First-principles data

[harmonic transition-state theory on optB88-vdW//rev-vdW-DF2] reaction Ru(Me-amd)2(CO)2* → Ru(Me-amd)2(CO)* + CO* on Al-terminated RuAl(100) precovered with 1.9 Me-amd per nm², 1.61 nm² cell, Me-amd: N,N'-dimethylacetamidinate (remark: the same calculation in rev-vdW-DF2 missed its lab check on clean surfaces' barriers; DFT didn't follow the whole path; may be too fast, as any rise to the separated fragments isn't counted): log10 of the forward rate constant in s⁻¹ (200 °C) = 3.9, log10 of the forward rate constant in s⁻¹ (300 °C) = 5.6, log10 of the forward rate constant in s⁻¹ (400 °C) = 6.8